First-principles data

Formula; System; Theory; Remark; Result
bare α-quartz SiO2(0001), closed by siloxane bridges; "band of the symmetric C-H stretch of CH2 bonded to C and N (the lower in wavenumber of 2 such; one mode per cell) at the reacting site after the step Hf(NEtMe)4 → Hf(NEtMe)3* + NEtMe*, 1.4 nm² supercell"; r2SCAN+rVV10; "not checked against measurements; the product may have lower forms"; integrated IR absorption intensity per cell, polarised along the surface normal 6.0 km/mol
Si (001) (2×1 phase, H-capped elsewhere); band of the rock of SiH3 bonded to Ge (4 modes per cell) at the reacting site after the step Si2H6(g) → SiH3* + SiH3* (at the two atoms of one dimer (bare Ge and bare Ge)), 2.4 nm² supercell; DFT-PBEsol; "not checked against measurements; the product may have lower forms; rough, from few k-points"; in-plane infrared intensity Ix + Iy per cell 59 km/mol
β-Si3N4(0001) with surface densities of 6.0 nm⁻² for NH2 and 6.0 nm⁻² for NH; "band of the symmetric Si-N stretch of NH bonded to two Si (mixed with the rock of CH3 bonded to Si; symmetric Si-C stretch of CH3 bonded to Si; one mode per cell) at the reacting site after the step N-H* + SiMe2(NMe2)2 → N-SiMe2(NMe2)* + HNMe2, 1.5 nm² supercell"; rev-vdW-DF2; "not checked against measurements; the product may have lower forms; less sure, as it couples to atoms that were held"; integrated IR absorption intensity per cell, polarised along the surface normal 2.2 km/mol